compound; system; method; remark; result
amorphous SiO2; one CO2 molecule; transition-state theory on r2SCAN+rVV10; "not checked against measurements; a learned potential made the glass; may hold only below about 10^4 Pa; uncertain by an order of magnitude or more; a real film may be far more permeable"; log10 permeability in mol/(m s Pa) at 25 °C (dilute-gas limit, median of 5 cells) -26.2
amorphous SiN:H containing 20 at.% hydrogen (modeled as Si44N62H26); one Xe atom, at one cell's bottleneck, in a ring of 9 Si and 9 N atoms, centred 1.68 Å from the nearest atom of the undisturbed glass, closest contact Xe to H 2.42 Å; transition-state theory on r2SCAN+rVV10; "not checked against measurements; the glass is a bond-switching model; uncertain by an order of magnitude or more; a real film may be far more permeable"; "log10 permeability coefficient (mol m⁻¹ s⁻¹ Pa⁻¹) for that cell at 25 °C, dilute gas -69.3; log10 permeability coefficient (mol m⁻¹ s⁻¹ Pa⁻¹) for that cell at 200 °C, dilute gas -49.1; log10 permeability coefficient (mol m⁻¹ s⁻¹ Pa⁻¹) for that cell at 400 °C, dilute gas -38.9"
non-crystalline SiCN hydrogenated to 39 at.% H (cell formula Si36N22C28H54); one CO2 molecule, at one cell's bottleneck, in a ring of 13 Si, 10 C and 3 N atoms, centred 1.98 Å from the nearest atom of the undisturbed glass, closest contact O to H 2.27 Å; transition-state theory on r2SCAN+rVV10; "not checked against measurements; the glass is a bond-switching model; for the intact gas, which may also react with the glass; uncertain by an order of magnitude or more; a real film may be far more permeable"; "log10 permeability coefficient (mol m⁻¹ s⁻¹ Pa⁻¹) for that cell at 200 °C, dilute gas -17.7; log10 permeability coefficient (mol m⁻¹ s⁻¹ Pa⁻¹) for that cell at 400 °C, dilute gas -16.9"
SiO2 (amorphous, Si:OH = 6:1, model formula Si36O75H6); one CH4 molecule, at one cell's bottleneck, in a ring of 12 Si and 12 O atoms, centred 2.35 Å from the nearest atom of the undisturbed glass, closest contact H to O 2.11 Å; transition-state theory on r2SCAN+rVV10; "not checked against measurements; the glass is a bond-switching model; uncertain by an order of magnitude or more; a real film may be far more permeable"; "log10 permeability coefficient (mol m⁻¹ s⁻¹ Pa⁻¹) for that cell at 25 °C, dilute gas -27.0; log10 permeability coefficient (mol m⁻¹ s⁻¹ Pa⁻¹) for that cell at 200 °C, dilute gas -22.5; log10 permeability coefficient (mol m⁻¹ s⁻¹ Pa⁻¹) for that cell at 400 °C, dilute gas -20.1"
H-containing amorphous SiOCN (11 at.% H, simulated as Si40O40N18C10H14); one H2 molecule; transition-state theory on r2SCAN on r2SCAN+rVV10 geometries; "not checked against measurements; the glass is a bond-switching model; uncertain by an order of magnitude or more; a real film may be far more permeable; in some cells the top is approximate, as no saddle converged, or one of the path's saddles is unconfirmed, so the barrier may be too low"; "log10 permeability in mol/(m s Pa) at 25 °C (dilute-gas limit, median of 5 cells) -20.2; log10 permeability in mol/(m s Pa) at 200 °C (dilute-gas limit, median of 5 cells) -17.7; log10 permeability in mol/(m s Pa) at 400 °C (dilute-gas limit, median of 5 cells) -16.4"
amorphous silicon oxycarbide with 9% C and no H (modelled as Si42C10O64); one Kr atom; transition-state theory on r2SCAN on r2SCAN+rVV10 geometries; "not checked against measurements; the glass is a bond-switching model; uncertain by an order of magnitude or more; a real film may be far more permeable"; "log10 permeability in mol/(m s Pa) at 200 °C (dilute-gas limit, median of 5 cells) -31.9; log10 permeability in mol/(m s Pa) at 400 °C (dilute-gas limit, median of 5 cells) -26.7; log10 permeability in mol/(m s Pa) at 900 °C (dilute-gas limit, median of 5 cells) -21.3"
OSG (SiCOH) with two methyl groups per three Si atoms (modeled as Si27C18O45H54); one Cl2 molecule, at one cell's bottleneck, centred 1.57 Å from the nearest atom of the undisturbed glass, closest contact Cl to H 2.40 Å; transition-state theory on r2SCAN+rVV10; "not checked against measurements; the glass is a bond-switching model; for the intact gas, which may also react with the glass; uncertain by an order of magnitude or more; a real film may be far more permeable"; "log10 permeability coefficient (mol m⁻¹ s⁻¹ Pa⁻¹) for that cell at 200 °C, dilute gas -18.5; log10 permeability coefficient (mol m⁻¹ s⁻¹ Pa⁻¹) for that cell at 400 °C, dilute gas -17.5"
low-k organosilicate glass (SiCOH) with a 1:1 CH3:Si ratio (Si22C22O33H66 supercell); one H2O molecule; transition-state theory on r2SCAN+rVV10; "not checked against measurements; the glass is a bond-switching model; may hold only below about 10^4 Pa; uncertain by an order of magnitude or more; a real film may be far more permeable; in some cells a lower path may be missing"; log10 permeability in mol/(m s Pa) at 25 °C (dilute-gas limit, median of 5 cells) -13.4